| Formula | Space group | Theory | Energy gap E<sub>g</sub> from the HSE06 hybrid functional with spin–orbit interaction [eV] | HSE06 spin splitting at the valence band maximum [meV] | HSE06 linear spin-splitting constant α<sub>VBM</sub> [eV Å] | Rashba contribution to the spin texture at the valence band edge (HSE06) [%] | Single-axis spin fraction at the valence band edge in HSE06 [%] | Overall single-axis fraction of the VBM spin texture (HSE06) [%] |
|---|---|---|---|---|---|---|---|---|
| Ga<sub>5</sub>As<sub>3</sub>Te<sub>3</sub> | No. 8 | HSE06 with spin-orbit coupling | 0.14 | 33 | 1.80 | 78 | 91 | 86 |